DFT results

Sc3Rh2Au2 intermetallic (I4/mmm), (112) surface / r²SCAN / surface energy 1.43 J/m²
BaSr3Ti4O12 (barium strontium titanium oxide) (Im-3m), (100) surface / r²SCAN+rVV10 / surface energy 1.55 J/m²
Ag3CdO4 (P-43n), (110) surface / r²SCAN / surface energy 0.87 J/m²
Ag13Cu4Te3I15 (001) (Pmm2) / r²SCAN+rVV10 / surface energy 0.22 J/m²